DFT results

At the DD-PBE0 + transition-state theory with r²SCAN prefactors level, oxygen vacancy (V_O) in amorphous indium zinc oxide with In:Zn = 2:1 (168-atom sample no. 4) (remark: a learned potential made the glass; not checked against measurements) shows a log10 D (cm²/s) at 100 °C, q = +2 of -16.7, a log10 D (cm²/s) at 200 °C, q = +2 of -13.3, a log10 D (cm²/s) at 300 °C, q = +2 of -11.2 and a log10 D (cm²/s) at 400 °C, q = +2 of -9.7. At the r²SCAN + transition-state theory level, H interstitial in amorphous InGaZnO₄ (cooling rate 270 K/ps) (168-atom sample no. 6) (remark: a learned potential made the glass; the activation energy is too high, to judge by measurements) shows a log10 D (cm²/s) at 100 °C, q = +1 of -19.1, a log10 D (cm²/s) at 200 °C, q = +1 of -15.5, a log10 D (cm²/s) at 300 °C, q = +1 of -13.2 and a log10 D (cm²/s) at 400 °C, q = +1 of -11.5. At the HSE06 (relaxed in HSE06) + transition-state theory with r²SCAN prefactors level, H interstitial defect in amorphous Ga₂O₃ (180-atom sample no. 4) (remark: a learned potential made the glass; the activation energy is too high, to judge by measurements) shows a log10 D (cm²/s) at 100 °C, q = +1 of -17.1, a log10 D (cm²/s) at 200 °C, q = +1 of -14.0, a log10 D (cm²/s) at 300 °C, q = +1 of -11.9 and a log10 D (cm²/s) at 400 °C, q = +1 of -10.5. At the HSE06 (relaxed in HSE06) + transition-state theory with r²SCAN prefactors level, oxygen vacancy (V_O) in amorphous indium gallium oxide with In:Ga = 1:5 (180-atom sample no. 4) (remark: a learned potential made the glass; not checked against measurements; corrected for the glass's own relaxation) shows a log₁₀(D / cm² s⁻¹) at 100 °C for EF = E_CBM, including trapping at q = 0 of -22.9, a log₁₀(D / cm² s⁻¹) at 200 °C for EF = E_CBM, including trapping at q = 0 of -18.1, a log₁₀(D / cm² s⁻¹) at 300 °C for EF = E_CBM, including trapping at q = 0 of -15.0 and a log₁₀(D / cm² s⁻¹) at 400 °C for EF = E_CBM, including trapping at q = 0 of -12.7. At the HSE06 + transition-state theory with r²SCAN prefactors level, amorphous indium gallium zinc oxide (In:Ga:Zn = 4:1:1 in atomic ratio) with interstitial hydrogen (174-atom sample no. 6) (remark: a learned potential made the glass; the activation energy is too high, to judge by measurements) shows a log10 D (cm²/s) at 100 °C, q = +1 of -22.2, a log10 D (cm²/s) at 200 °C, q = +1 of -17.5, a log10 D (cm²/s) at 300 °C, q = +1 of -14.4 and a log10 D (cm²/s) at 400 °C, q = +1 of -12.3. According to HISS + transition-state theory with r²SCAN prefactors, amorphous indium gallium zinc oxide (In:Ga:Zn = 2:3:1 in atomic ratio) with interstitial hydrogen (174-atom sample no. 4) (remark: a learned potential made the glass; the activation energy is too high, to judge by measurements) has a log10 D (cm²/s) at 100 °C, q = +1 of -21.7, a log10 D (cm²/s) at 200 °C, q = +1 of -17.4, a log10 D (cm²/s) at 300 °C, q = +1 of -14.7 and a log10 D (cm²/s) at 400 °C, q = +1 of -12.7. At the HSE06 + transition-state theory with r²SCAN prefactors level, oxygen vacancy in amorphous indium–gallium–zinc oxide (In:Ga:Zn atomic ratio 2:1:2) (161-atom sample no. 3) (remark: a learned potential made the glass; not checked against measurements) shows a log10 D (cm²/s) at 100 °C, q = +2 of -20.0, a log10 D (cm²/s) at 200 °C, q = +2 of -16.1, a log10 D (cm²/s) at 300 °C, q = +2 of -13.6 and a log10 D (cm²/s) at 400 °C, q = +2 of -11.9. According to HSE06 (relaxed in HSE06) + transition-state theory with r²SCAN prefactors, oxygen vacancy in amorphous indium–gallium–zinc oxide (In:Ga:Zn atomic ratio 3:1:2) (168-atom sample no. 4) (remark: a learned potential made the glass; not checked against measurements; corrected for the glass's own relaxation) has a log₁₀(D / cm² s⁻¹) at 100 °C for EF = E_CBM, including trapping at q = 0 of -24.1, a log₁₀(D / cm² s⁻¹) at 200 °C for EF = E_CBM, including trapping at q = 0 of -19.1, a log₁₀(D / cm² s⁻¹) at 300 °C for EF = E_CBM, including trapping at q = 0 of -15.8 and a log₁₀(D / cm² s⁻¹) at 400 °C for EF = E_CBM, including trapping at q = 0 of -13.6. At the r²SCAN + transition-state theory level, an O vacancy in amorphous In-Ga oxide (In:Ga = 3:1) (180-atom sample no. 5) (remark: a learned potential made the glass; not checked against measurements; corrected for the glass's own relaxation) shows a log10 D (cm²/s) at 100 °C, q = +2 of -19.8, a log10 D (cm²/s) at 200 °C, q = +2 of -15.9, a log10 D (cm²/s) at 300 °C, q = +2 of -13.4 and a log10 D (cm²/s) at 400 °C, q = +2 of -11.7. At the HSE06 (relaxed in HSE06) + transition-state theory with r²SCAN prefactors level, oxygen vacancy (V_O) in amorphous gallium zinc oxide with Ga:Zn = 1:2 (156-atom sample no. 6) (remark: a learned potential made the glass; not checked against measurements) shows a log10 D (cm²/s) at 100 °C, q = +2 of -16.2, a log10 D (cm²/s) at 200 °C, q = +2 of -13.0, a log10 D (cm²/s) at 300 °C, q = +2 of -11.0 and a log10 D (cm²/s) at 400 °C, q = +2 of -9.7. At the HSE06 + transition-state theory with r²SCAN prefactors level, interstitial H in non-crystalline In-Zn oxide of metal ratio In:Zn = 5:1 (174-atom sample no. 6) (remark: a learned potential made the glass; the activation energy is too high, to judge by measurements) shows a log10 D (cm²/s) at 100 °C, q = +1 of -18.3, a log10 D (cm²/s) at 200 °C, q = +1 of -14.6, a log10 D (cm²/s) at 300 °C, q = +1 of -12.3 and a log10 D (cm²/s) at 400 °C, q = +1 of -10.6. According to HSE06 + transition-state theory with r²SCAN prefactors, interstitial H in non-crystalline In-Ga oxide of metal ratio In:Ga = 1:2 (180-atom sample no. 1) (remark: a learned potential made the glass; the activation energy is too high, to judge by measurements) has a log₁₀(D / cm² s⁻¹) at 100 °C for EF = E_CBM, including trapping at q = -1 of -20.5, a log₁₀(D / cm² s⁻¹) at 200 °C for EF = E_CBM, including trapping at q = -1 of -16.4, a log₁₀(D / cm² s⁻¹) at 300 °C for EF = E_CBM, including trapping at q = -1 of -13.7 and a log₁₀(D / cm² s⁻¹) at 400 °C for EF = E_CBM, including trapping at q = -1 of -11.9. According to DD-PBE0 + transition-state theory with r²SCAN prefactors, oxygen vacancy in amorphous indium–gallium–zinc oxide (In:Ga:Zn atomic ratio 2:1:3) (162-atom sample no. 2) (remark: a learned potential made the glass; not checked against measurements; corrected for the glass's own relaxation) has a log10 D (cm²/s) at 100 °C, q = +2 of -12.7, a log10 D (cm²/s) at 200 °C, q = +2 of -10.1, a log10 D (cm²/s) at 300 °C, q = +2 of -8.4 and a log10 D (cm²/s) at 400 °C, q = +2 of -7.3. At the HSE06 + transition-state theory with r²SCAN prefactors level, oxygen vacancy (V_O) in amorphous indium zinc oxide with In:Zn = 1:2 (156-atom sample no. 6) (remark: a learned potential made the glass; not checked against measurements; the highest saddle's energy is only estimated) shows a log10 D (cm²/s) at 100 °C, q = +2 of -17.7, a log10 D (cm²/s) at 200 °C, q = +2 of -14.0, a log10 D (cm²/s) at 300 °C, q = +2 of -11.7 and a log10 D (cm²/s) at 400 °C, q = +2 of -10.2. According to r²SCAN + transition-state theory, amorphous indium gallium zinc oxide (In:Ga:Zn = 1:1:4 in atomic ratio) with interstitial hydrogen (156-atom sample no. 5) (remark: a learned potential made the glass; the activation energy is too high, to judge by measurements) has a log10 D (cm²/s) at 100 °C, q = +1 of -17.8, a log10 D (cm²/s) at 200 °C, q = +1 of -14.2, a log10 D (cm²/s) at 300 °C, q = +1 of -11.9 and a log10 D (cm²/s) at 400 °C, q = +1 of -10.3. At the HSE06 (relaxed in HSE06) + transition-state theory with r²SCAN prefactors level, H interstitial defect in amorphous In₂O₃ (180-atom sample no. 2) (remark: a learned potential made the glass; the activation energy is too high, to judge by measurements) shows a log10 D (cm²/s) at 100 °C, q = +1 of -17.8, a log10 D (cm²/s) at 200 °C, q = +1 of -14.3, a log10 D (cm²/s) at 300 °C, q = +1 of -12.2 and a log10 D (cm²/s) at 400 °C, q = +1 of -10.6. According to HSE06 + transition-state theory with r²SCAN prefactors, oxygen vacancy in amorphous indium–gallium–zinc oxide (In:Ga:Zn atomic ratio 4:2:3) (168-atom sample no. 1) (remark: a learned potential made the glass; not checked against measurements) has a log₁₀(D / cm² s⁻¹) at 400 °C for EF = E_CBM, including trapping at q = 0 of -12.0. According to HSE06 (relaxed in HSE06) + transition-state theory with r²SCAN prefactors, oxygen vacancy (V_O) in amorphous gallium zinc oxide with Ga:Zn = 1:5 (150-atom sample no. 2) (remark: a learned potential made the glass; not checked against measurements) has a log10 D (cm²/s) at 100 °C, q = +2 of -24.4, a log10 D (cm²/s) at 200 °C, q = +2 of -19.4, a log10 D (cm²/s) at 300 °C, q = +2 of -16.2 and a log10 D (cm²/s) at 400 °C, q = +2 of -13.9. According to HSE06 + transition-state theory with r²SCAN prefactors, interstitial H in amorphous In-Ga-Zn oxide (In:Ga:Zn = 5:1:6) (mean over samples) (remark: a learned potential made the glass; the activation energy is too high, to judge by measurements) has a log₁₀(D / cm² s⁻¹) at 100 °C for EF = E_CBM, including trapping at q = -1 of -15.9, a log₁₀(D / cm² s⁻¹) at 200 °C for EF = E_CBM, including trapping at q = -1 of -12.8, a log₁₀(D / cm² s⁻¹) at 300 °C for EF = E_CBM, including trapping at q = -1 of -10.9 and a log₁₀(D / cm² s⁻¹) at 400 °C for EF = E_CBM, including trapping at q = -1 of -9.5. According to HISS + transition-state theory with r²SCAN prefactors, amorphous indium gallium zinc oxide (In:Ga:Zn = 3:2:1 in atomic ratio) with interstitial hydrogen (174-atom sample no. 4) (remark: a learned potential made the glass; the activation energy is too high, to judge by measurements) has a log10 D (cm²/s) at 100 °C, q = +1 of -20.6, a log10 D (cm²/s) at 200 °C, q = +1 of -16.4, a log10 D (cm²/s) at 300 °C, q = +1 of -13.6 and a log10 D (cm²/s) at 400 °C, q = +1 of -11.7. At the HISS + transition-state theory with r²SCAN prefactors level, oxygen vacancy (V_O) in amorphous indium gallium oxide with In:Ga = 1:1 (180-atom sample no. 3) (remark: a learned potential made the glass; not checked against measurements; the highest saddle's energy is only estimated; corrected for the glass's own relaxation) shows a log₁₀(D / cm² s⁻¹) at 100 °C for EF = E_CBM, including trapping at q = 0 of -24.5, a log₁₀(D / cm² s⁻¹) at 200 °C for EF = E_CBM, including trapping at q = 0 of -19.5 and a log₁₀(D / cm² s⁻¹) at 300 °C for EF = E_CBM, including trapping at q = 0 of -16.3. According to r²SCAN + transition-state theory, oxygen vacancy in amorphous indium–gallium–zinc oxide (In:Ga:Zn atomic ratio 5:1:3) (mean over samples) (remark: a learned potential made the glass; not checked against measurements) has a log₁₀(D / cm² s⁻¹) at 100 °C for EF = E_CBM, including trapping at q = 0 of -19.7, a log₁₀(D / cm² s⁻¹) at 200 °C for EF = E_CBM, including trapping at q = 0 of -15.9, a log₁₀(D / cm² s⁻¹) at 300 °C for EF = E_CBM, including trapping at q = 0 of -13.4 and a log₁₀(D / cm² s⁻¹) at 400 °C for EF = E_CBM, including trapping at q = 0 of -11.7. According to DD-PBE0 + transition-state theory with r²SCAN prefactors, interstitial H in non-crystalline In-Ga oxide of metal ratio In:Ga = 2:1 (180-atom sample no. 5) (remark: a learned potential made the glass; the activation energy is too high, to judge by measurements) has a log10 D (cm²/s) at 100 °C, q = +1 of -17.6, a log10 D (cm²/s) at 200 °C, q = +1 of -14.2, a log10 D (cm²/s) at 300 °C, q = +1 of -12.1 and a log10 D (cm²/s) at 400 °C, q = +1 of -10.5. According to HSE06 (relaxed in HSE06) + transition-state theory with r²SCAN prefactors, amorphous indium gallium zinc oxide (In:Ga:Zn = 1:3:6 in atomic ratio) with interstitial hydrogen (154-atom sample no. 8) (remark: a learned potential made the glass; the activation energy is too high, to judge by measurements) has a log10 D (cm²/s) at 100 °C, q = +1 of -17.4, a log10 D (cm²/s) at 200 °C, q = +1 of -13.9, a log10 D (cm²/s) at 300 °C, q = +1 of -11.6 and a log10 D (cm²/s) at 400 °C, q = +1 of -10.1. At the r²SCAN + transition-state theory level, oxygen vacancy (V_O) in amorphous indium zinc oxide with In:Zn = 1:3 (153-atom sample no. 3) (remark: a learned potential made the glass; not checked against measurements) shows a log10 D (cm²/s) at 100 °C, q = +2 of -21.9, a log10 D (cm²/s) at 200 °C, q = +2 of -17.5, a log10 D (cm²/s) at 300 °C, q = +2 of -14.7 and a log10 D (cm²/s) at 400 °C, q = +2 of -12.6. At the DD-PBE0 + transition-state theory with r²SCAN prefactors level, an O vacancy in amorphous In-Ga-Zn oxide (In:Ga:Zn = 2:1:1) (171-atom sample no. 1) (remark: a learned potential made the glass; not checked against measurements; corrected for the glass's own relaxation) shows a log₁₀(D / cm² s⁻¹) at 100 °C for EF = E_CBM, including trapping at q = 0 of -23.7, a log₁₀(D / cm² s⁻¹) at 200 °C for EF = E_CBM, including trapping at q = 0 of -18.5, a log₁₀(D / cm² s⁻¹) at 300 °C for EF = E_CBM, including trapping at q = 0 of -15.1 and a log₁₀(D / cm² s⁻¹) at 400 °C for EF = E_CBM, including trapping at q = 0 of -12.7. According to HSE06 + transition-state theory with r²SCAN prefactors, amorphous indium gallium zinc oxide (In:Ga:Zn = 1:3:2 in atomic ratio) with interstitial hydrogen (168-atom sample no. 6) (remark: a learned potential made the glass; the activation energy is too high, to judge by measurements) has a log₁₀(D / cm² s⁻¹) at 100 °C for EF = E_CBM, including trapping at q = -1 of -16.3, a log₁₀(D / cm² s⁻¹) at 200 °C for EF = E_CBM, including trapping at q = -1 of -12.9, a log₁₀(D / cm² s⁻¹) at 300 °C for EF = E_CBM, including trapping at q = -1 of -10.7 and a log₁₀(D / cm² s⁻¹) at 400 °C for EF = E_CBM, including trapping at q = -1 of -9.2. According to HSE06 + transition-state theory with r²SCAN prefactors, interstitial H in non-crystalline Ga-Zn oxide of metal ratio Ga:Zn = 2:1 (168-atom sample no. 8) (remark: a learned potential made the glass; the activation energy is too high, to judge by measurements) has a log₁₀(D / cm² s⁻¹) at 100 °C for EF = E_CBM, including trapping at q = -1 of -18.1, a log₁₀(D / cm² s⁻¹) at 200 °C for EF = E_CBM, including trapping at q = -1 of -14.7, a log₁₀(D / cm² s⁻¹) at 300 °C for EF = E_CBM, including trapping at q = -1 of -12.5 and a log₁₀(D / cm² s⁻¹) at 400 °C for EF = E_CBM, including trapping at q = -1 of -11.0. At the DD-PBE0 + transition-state theory with r²SCAN prefactors level, amorphous indium gallium zinc oxide (In:Ga:Zn = 1:1:2 in atomic ratio) with interstitial hydrogen (162-atom sample no. 4) (remark: a learned potential made the glass; the activation energy is too high, to judge by measurements) shows a log10 D (cm²/s) at 100 °C, q = +1 of -21.9, a log10 D (cm²/s) at 200 °C, q = +1 of -17.5, a log10 D (cm²/s) at 300 °C, q = +1 of -14.7 and a log10 D (cm²/s) at 400 °C, q = +1 of -12.7. At the HSE06 + transition-state theory with r²SCAN prefactors level, oxygen vacancy in amorphous indium–gallium–zinc oxide (In:Ga:Zn atomic ratio 3:1:1) (168-atom sample no. 8) (remark: a learned potential made the glass; not checked against measurements) shows a log10 D (cm²/s) at 100 °C, q = +2 of -23.0, a log10 D (cm²/s) at 200 °C, q = +2 of -18.5, a log10 D (cm²/s) at 300 °C, q = +2 of -15.7 and a log10 D (cm²/s) at 400 °C, q = +2 of -13.7. At the HSE06 + transition-state theory with r²SCAN prefactors level, amorphous indium gallium zinc oxide (In:Ga:Zn = 1:4:1 in atomic ratio) with interstitial hydrogen (174-atom sample no. 3) (remark: a learned potential made the glass; the activation energy is too high, to judge by measurements) shows a log₁₀(D / cm² s⁻¹) at 100 °C for EF = E_CBM, including trapping at q = -1 of -19.5, a log₁₀(D / cm² s⁻¹) at 200 °C for EF = E_CBM, including trapping at q = -1 of -15.7, a log₁₀(D / cm² s⁻¹) at 300 °C for EF = E_CBM, including trapping at q = -1 of -13.3 and a log₁₀(D / cm² s⁻¹) at 400 °C for EF = E_CBM, including trapping at q = -1 of -11.6.